Computed values

Compound & Case & Functional & Remark & ¹⁷O QCC (C_Q) [MHz] \\
\hline
amorphous oxide of In and Ga in the atomic ratio 1:5 & O atom (bonded to 1 In and 2 Ga; 3.29 Å from the defect) at an O vacancy (charge +2; the missing O was bonded to 1 In and 2 Ga; nearest metals Ga at 2.1 Å, Ga at 2.3 Å, In at 2.4 Å, Ga at 3.1 Å and Ga at 3.2 Å) & LAK on r2SCAN geometries & such values missed their lab check; a learned potential made the glass; includes a lasting rearrangement of the glass & 4.96 \\